Calculated properties

monoclinic Pm2TbIn3Se6 (space group C2/m) by r2SCAN+rVV10 -> dNN(Tb–Se) 2.88 Å, dNN(Pm–Se) 2.93 Å, dNN(In–Se) 3.24 Å
MgIr2Si2 (space group P4/nmm) by r²SCAN -> dNN(Ir–Si) 2.37 Å, dNN(Mg–Si) 3.00 Å
tetragonal CsTl2Cu2F7 (space group I4/mmm) by r2SCAN+U -> dNN(Cu–F) 1.86 Å, dNN(Tl–F) 2.82 Å, dNN(Cs–F) 2.97 Å
rhombohedral PbHgS2 (space group R-3m) by r2SCAN+rVV10 -> dNN(Hg–S) 2.30 Å, dNN(Pb–S) 2.95 Å
triclinic C32H32N2O2 (space group P-1) by r2SCAN+rVV10 -> dNN(C–H) 1.08 Å, dNN(C–N) 1.16 Å, dNN(C–O) 1.35 Å, dNN(C–C) 1.37 Å
monoclinic Mg2SnI6 (space group C2/m) by r2SCAN+rVV10 -> dNN(Mg–I) 2.92 Å, dNN(Sn–I) 3.15 Å
trigonal RbCdRhCl6 (space group P312) by r2SCAN+rVV10 -> dNN(Rh–Cl) 2.35 Å, dNN(Cd–Cl) 2.62 Å, dNN(Rb–Cl) 3.23 Å
tetragonal ScNi9Al2 (space group P4/mmm) by r²SCAN -> dNN(Ni–Ni) 2.47 Å, dNN(Ni–Al) 2.48 Å, dNN(Sc–Ni) 2.54 Å
monoclinic C5H5CuIN3O2 (space group P2_1/c) by r2SCAN+rVV10 -> dNN(N–H) 1.01 Å, dNN(C–H) 1.08 Å, dNN(O–N) 1.23 Å, dNN(C–N) 1.33 Å, dNN(C–C) 1.36 Å, dNN(Cu–N) 2.04 Å
orthorhombic LiPa2UO8 (space group F222) by r²SCAN -> dNN(U–O) 2.17 Å, dNN(Pa–O) 2.22 Å, dNN(Li–O) 2.37 Å
hexagonal HoNiIn (space group P-62m) by r²SCAN -> dNN(Ni–In) 2.65 Å, dNN(Ho–Ni) 2.91 Å
cubic TlCu6O8I (space group Fm-3m) by r²SCAN -> dNN(Cu–O) 1.92 Å, dNN(Tl–O) 2.32 Å, dNN(Cu–I) 3.26 Å
BaPdPt2Si2 (space group P-3m1) by r²SCAN -> dNN(Pt–Si) 2.43 Å, dNN(Pd–Si) 2.73 Å, dNN(Ba–Pt) 3.48 Å
YPd2Cu3 (space group P6/mmm) by r²SCAN -> dNN(Cu–Cu) 2.53 Å, dNN(Pd–Cu) 2.59 Å, dNN(Y–Pd) 2.92 Å
monoclinic NiICl (space group C2/m) by r2SCAN+U+rVV10 -> dNN(Ni–Cl) 2.39 Å, dNN(Ni–I) 2.72 Å
orthorhombic SrWON2 (space group Pmc2_1) by r²SCAN -> dNN(W–N) 1.80 Å, dNN(W–O) 1.91 Å, dNN(Sr–O) 2.57 Å
monoclinic Sr2Ni2Zn (space group C2/c) by r²SCAN -> dNN(Ni–Zn) 2.43 Å, dNN(Sr–Ni) 3.07 Å
Sr2TiPt4Sn3 (space group P-4m2) by r²SCAN -> dNN(Pt–Sn) 2.64 Å, dNN(Ti–Pt) 2.66 Å, dNN(Sr–Sn) 3.47 Å
monoclinic Ag3CmF7 (space group Cm) by r²SCAN -> dNN(Ag–F) 2.23 Å, dNN(Cm–F) 2.25 Å
CuAgAl (space group C2/m) by r²SCAN -> dNN(Cu–Al) 2.51 Å, dNN(Cu–Ag) 2.67 Å
triclinic AgTcCl5 (space group P-1) by r2SCAN+rVV10 -> dNN(Tc–Cl) 2.33 Å, dNN(Ag–Cl) 2.59 Å
tetragonal La2Rh3PtP4 (space group P-4m2) by r²SCAN -> dNN(Rh–P) 2.36 Å, dNN(Pt–P) 2.51 Å, dNN(La–P) 3.15 Å
monoclinic CoNi2 (space group P2_1/m) by r²SCAN -> dNN(Co–Co) 2.45 Å, dNN(Co–Ni) 2.45 Å, dNN(Ni–Ni) 2.45 Å
Sc3PdAl12 (space group P4/mmm) by r²SCAN -> dNN(Al–Al) 2.75 Å, dNN(Pd–Al) 2.75 Å, dNN(Sc–Al) 2.87 Å